TiMnFe4 [F-43m] / r2SCAN / crystal density: 7.01 g/cm^3 / energy above the lowest-energy combination of other phases: -8 meV/atom / cohesive energy per atom: 4.55 eV/atom / DOS at the Fermi level: 0.43 per eV per atom